DFT results

formula & symmetry & theory & calculated band gap [eV] \\
\hline
monoclinic ZnSiAsP & Cc & GW (G0W0 from r2SCAN) & 1.97 \\
triclinic CaS$_2$O$_3$·6H$_2$O & P$\bar{1}$ & HSE06 & 5.76 \\
C3H10CdCl2O2S & Pna21 & r2SCAN+rVV10 & 4.70 \\
monoclinic LiCa$_2$ReN$_4$ & P2$_1$/m & HSE06 & 2.73 \\